DFT results

Calculations on C11H8Cl2N2O2 [P-1] with r2SCAN + spin-orbit coupling yield a SOC-induced valence-band spin splitting of 0.00 meV, a coefficient α of the SOC-induced valence-band spin splitting of 0.00 eV Å, a conduction band spin-splitting energy of 0.00 meV and a spin-splitting parameter α of the conduction band of 0.00 eV Å.

Calculations on NaAtO3 [Pnma] with r2SCAN + spin-orbit coupling yield a SOC-induced valence-band spin splitting of 0.00 meV, a coefficient α of the SOC-induced valence-band spin splitting of 0.00 eV Å, a conduction band spin-splitting energy of 0.00 meV and a spin-splitting parameter α of the conduction band of 0.00 eV Å.

Calculations on SrPbCr2O8 [P-3m1] with r2SCAN + spin-orbit coupling yield a SOC-induced valence-band spin splitting of 0.00 meV, a coefficient α of the SOC-induced valence-band spin splitting of 0.00 eV Å, a conduction band spin-splitting energy of 0.00 meV and a spin-splitting parameter α of the conduction band of 0.00 eV Å.

Calculations on Cs3LaI6 [P42/m] with r2SCAN + spin-orbit coupling yield a SOC-induced valence-band spin splitting of 0.00 meV, a coefficient α of the SOC-induced valence-band spin splitting of 0.00 eV Å, a conduction band spin-splitting energy of 0.00 meV and a spin-splitting parameter α of the conduction band of 0.00 eV Å.

With r2SCAN + spin-orbit coupling, we obtain for Na3AgHf2Se6 [C2/m] a SOC-induced valence-band spin splitting of 0.00 meV, a coefficient α of the SOC-induced valence-band spin splitting of 0.00 eV Å, a conduction band spin-splitting energy of 0.00 meV and a spin-splitting parameter α of the conduction band of 0.00 eV Å.

With r2SCAN + spin-orbit coupling, we obtain for AlRhO3 [P63/mmc] a SOC-induced valence-band spin splitting of 0.00 meV, a coefficient α of the SOC-induced valence-band spin splitting of 0.00 eV Å, a conduction band spin-splitting energy of 0.00 meV and a spin-splitting parameter α of the conduction band of 0.00 eV Å.

With r2SCAN + spin-orbit coupling, we obtain for NiSc6Br10 [P-1] a SOC-induced valence-band spin splitting of 0.00 meV, a coefficient α of the SOC-induced valence-band spin splitting of 0.00 eV Å, a conduction band spin-splitting energy of 0.00 meV and a spin-splitting parameter α of the conduction band of 0.00 eV Å.

Calculations on La3ScO6 [Cmc21] with r2SCAN + spin-orbit coupling yield a SOC-induced valence-band spin splitting of 6 meV and a conduction band spin-splitting energy of 0.00 meV.